First-principles data

Formula & Case & Method & Remark & Lower bound on log10 of the uptake rate on hydrogen-terminated silicon relative to SiO2 at 150 °C & Lower bound on log10 of the uptake rate on hydrogen-terminated silicon relative to SiO2 at 250 °C & Lower bound on log10 of the uptake rate on hydrogen-terminated silicon relative to SiO2 at 350 °C & Upper bound of log₁₀ of the uptake rate on hydrogen-terminated silicon relative to SiO2 at 150 °C & Upper bound of log₁₀ of the uptake rate on hydrogen-terminated silicon relative to SiO2 at 250 °C & Upper bound of log₁₀ of the uptake rate on hydrogen-terminated silicon relative to SiO2 at 350 °C \\
\hline
H-terminated Si(100)-(2×1) (one H per dimer atom) vs. a-SiO2 (4.1 OH/nm²) & initial uptake of (benzene)(1,3-cyclohexadiene)ruthenium with no inhibitor, 10 Pa precursor partial pressure & transition-state theory on rev-vdW-DF2//r2SCAN+rVV10 (no better than guessing on published processes) & this method missed its lab check on sticking probabilities; first steps on ideal surfaces, not a film's selectivity; one patch of a glass that a learned potential made; the limits are for a further step that takes 1 s or no time; the slab has a lower form; this approach missed its lab check on selectivity; uptake on H-terminated Si may be too low; uptake on SiO2 may be too low & -11.7 & -11.8 & -9.8 & -3.3 & 0.1 & 2.4 \\